First-principles data

| Crystal | Space group | Case | Functional | Remark | Result |
|---|---|---|---|---|---|
| Be12AlB6 | #12 | - | r2SCAN, from the optical spectrum | - | Drude plasma frequency 5.94 eV |
| IrBe2Al | #225 | (100) facet | PBEsol | - | work function 4.27 eV |
| Na4Cu2TiGeO8 | #2 | - | HSE06, on the structure from r2SCAN+U | - | electronic contribution to the dielectric constant 3.78 |
| W2Si3O12 | R-3c | - | r2SCAN | - | density ρ 4.38 g/cm3; formation energy ΔE_cp relative to the most competing phases 59 meV atom⁻¹; cohesive energy per atom 6.40 eV atom⁻¹ |
| Hf2OS3 | P21/m | carriers: electrons | HSE06 | or more | HSE06 electron effective mass along the heaviest direction 50 m_0 |
| Al2Ti5N3 | #166 | - | r2SCAN | - | net magnetization 0.00 μB per atom |
| TlSrSb3Si2O13 | #162 | temperature: 300 | Boltzmann equation in r2SCAN+rVV10 | - | lattice thermal conductivity (κ_xx + κ_yy + κ_zz)/3 at room temperature (r2SCAN, BTE) 7.13 W/m·K; average frequency-normalised phonon linewidth at room temperature (Boltzmann transport, r2SCAN) 1.20 %; relative coherence contribution to the lattice thermal conductivity at room temperature (BTE, r2SCAN) 8.00 % |
| FeVO3 | #161 | - | r2SCAN+U with independent particles and r2SCAN+U's gap | - | polarization anisotropy of the absorption onset 0.00 eV; high-frequency dielectric constant ε_∞ in the independent-particle approximation 6.91; optical absorption coefficient α at 589 nm 4.88 per μm; photovoltaic efficiency limit for an absorber thickness of 30 nm 10.6 % |
| HfGe2N4 | P-3m1 | - | r2SCAN+rVV10 | - | net magnetization 0.00 μB per atom |
| MgBe3GeN4 | #156 | - | r2SCAN | - | formation energy from the elements -0.89 eV atom⁻¹ |
| VSi2O6 | #15 | - | r2SCAN+U | - | formation energy from the elements -2.84 eV atom⁻¹ |
| Sc4MgB6 | #65 | spin-orbit: if heavy | phonons alone in r2SCAN, at 300 K | - | phonon-limited electrical resistivity at room temperature (r2SCAN, including any spin-orbit correction) 25.18 μΩ·cm; electron MFP at room temperature (r²SCAN, incl. SOC correction if any) 7.4 nm |
| InWO4 | #62 | start: r²SCAN | GW (G0W0 from r2SCAN) | - | calculated band-gap energy 5.29 eV |
| chalcopyrite magnesium silicon arsenide | - | pair: Mg Si | PET-MAD, in a cluster expansion on structures that the potential relaxed and DFT didn't | - | order–disorder transition temperature from an MLIP-based cluster expansion 2430 K; temperature at which the structure becomes fully disordered in a cluster expansion trained on machine-learning potential energies 2470 K; antisite concentration at 1000 K from a cluster expansion fitted to a machine-learned potential 0.0 %; ordering energy ΔE_ord (CE trained on ML potential energies) 105 meV atom⁻¹ |
| Na2Sb5O12 | #146 | - | r2SCAN | - | density ρ 5.44 g/cm3; formation energy ΔE_cp relative to the most competing phases 115 meV atom⁻¹; cohesive energy per atom 4.11 eV atom⁻¹; total density of states (TDOS) at E_F 0.43 per eV per atom |
| GeSiSe3 | C2/m | - | ensemble Monte Carlo (on r2SCAN's valleys corrected by HSE06) | - | percentage fall in electron velocity from its maximum on doubling the field 20 %; peak electron drift velocity 1.42 10⁷ cm/s; E-field to attain 90% of max. electron velocity 60 kV/cm; electron mobility parallel to the electric field (Monte Carlo) 330 cm² V⁻¹ s⁻¹; field E_p at the maximum of the electron velocity-field characteristic 89 kV/cm; electron ⟨E⟩ at 100 kV/cm 0.208 eV |
| KNbS2 | #187 | - | r2SCAN+rVV10 | - | density ρ 4.09 g/cm3; formation energy ΔE_cp relative to the most competing phases 6 meV atom⁻¹; cohesive energy per atom 4.88 eV atom⁻¹ |
| ReRuOsB6 | P-3m1 | (01-12) surface | r2SCAN | - | γ_surf 2.98 J/m² |
| ThNb3O6 | #182 | (11-20) facet | r2SCAN | - | work function 3.37 eV |
| Ag2SiO3 | P21/c | temperature: 300 | r2SCAN | - | maximum directional lattice thermal conductivity at room temperature from the Boltzmann transport equation with r2SCAN 1.24 W/m·K; isotope-pure κ_ph at room temperature, averaged over directions (BTE, r2SCAN) 1.00 W/m·K; proportion of heat-carrying phonon scattering due to four-phonon interactions in an r2SCAN BTE calculation at room temperature 13.7 %; κ-weighted median phonon MFP (r2SCAN, BTE, 300 K) 8.5 nm; lattice thermal conductivity κ_a at room temperature from r2SCAN BTE calculations 0.71 W/m·K; κ_L along b at room temperature (r2SCAN, phonon BTE) 1.04 W/m·K |
| KSbS2 | C2/c | - | a fit to the RPA's screening (on r2SCAN's bands) | - | range-separation parameter 1.19 Å⁻¹ |
| YTa3O6 | C2/m | - | r2SCAN | - | net magnetization 0.00 μB per atom |
| Ta2B | I4/m | - | r2SCAN | - | net magnetization 0.00 μB per atom |
| BiMgCdAlTe2 | #44 | - | r2SCAN+rVV10 | - | formation energy from the elements -0.45 eV atom⁻¹ |
| Hf2Mo2C3 | #12 | - | r2SCAN | - | formation energy from the elements -0.63 eV atom⁻¹ |
| olivine LiInGeO4 | - | - | HSE06 | - | formation energy from the elements -1.84 eV atom⁻¹ |
| ScAsS3 | #11 | - | r2SCAN+rVV10, harmonic | - | lowest Γ-point optical phonon frequency (r2SCAN, negative if imaginary) 68 cm-1; r2SCAN wavenumber of the highest optical mode at Γ excluding the non-analytical term 365 cm-1; lowest r2SCAN vibrational frequency among modes that double the unit cell (negative for an imaginary mode) 21 cm-1; r2SCAN most negative phonon frequency (0 if no imaginary modes) 0 cm-1; highest phonon frequency calculated with r2SCAN 377 cm-1; average phonon frequency (r2SCAN) 211 cm-1 |
| Lu4Zr3O12 | #2 | - | r2SCAN, Reuss's bound at 300 K | - | Reuss bulk modulus K_R at room temperature (r2SCAN) 169.7 GPa |
| Tl4CaTe3 | I4/mcm | temperature: 300, bands: hse06, carriers: holes, doping: 19 | r2SCAN's bands fitted to HSE06's (with spin-orbit coupling) | - | HSE06+SOC band gap of the bands used 0.25 eV |
| Pb2OF2 | #137 | - | G0W0 from r2SCAN (with r2SCAN's spin-orbit coupling added) | - | calculated E_g^dir (G0W0+SOC) 4.79 eV; calculated G0W0+SOC direct–fundamental gap difference 0.14 eV |
| monoclinic double perovskite Pb2CoTeO6 | #14 | - | r2SCAN+U | - | net magnetization 0.00 μB per atom |
| PtTe3 | #166 | - | r2SCAN+rVV10 | - | average volume per atom 25.7 Å3/atom |